rev-vdW-DF2 gives HfGa7 (Fm-3m, #225) a calculated E_gap of 0.00 eV. revPBE0 gives Be4Mg3Se2Te5 (R3m, #160) a calculated E_gap of 3.20 eV. HSE12s gives Mg2Hf4CN (P-3m1, #164) a calculated E_gap of 0.00 eV. optB88-vdW predicts that B2PSb (R3m, #160) (ε = +2% along [11-20], all other strain components zero) has a calculated E_gap of 0.25 eV. N12 predicts that In2CoNiSb2 (R3m, #160) (under biaxial strain of +1% in the (10-10) plane) has a calculated E_gap of 0.00 eV. HSE06 gives Mg2AlIn3O8 (R-3m, #166) a calculated E_gap of 3.79 eV. HISS predicts that ScIr2In (Fm-3m) has a calculated E_gap of 0.00 eV. As measured, CoB (Pnma) has a band gap of 0 eV (a metal, no gap). PBEsol+SOC gives cobalt monoboride (CoB) (P63/mmc, #194) a calculated E_gap of 0.00 eV. HSE06 predicts that AlBP2 (P-4m2) (on the lattice of AlBAs2) has a calculated E_gap of 1.60 eV. HSE06 gives CaCu4Tl (F-43m, #216) a calculated E_gap of 0.00 eV. BEEF-vdW gives TiTaSi4 (F222, #22) a calculated E_gap of 0.00 eV. HSE06 gives PbBrI (P21/m, #11) a calculated E_gap of 3.20 eV.